Calculated properties

[r²SCAN+rVV10] freestanding (-111)-oriented monoclinic ZrO2 (P21/c) thin film with a thickness of 6 cation layers, bare, doped with 1 Nb for Zr and 1 N for O per 44 Å² cell, dopants in the outermost cation layer (remark: not checked against measurements): E_sol(Nb), monoclinic NbON consumed, monoclinic ZrO2 released = 0.109 eV per Nb, change in E_vac(dopant side) − E_vac(far side) due to doping = -0.15 eV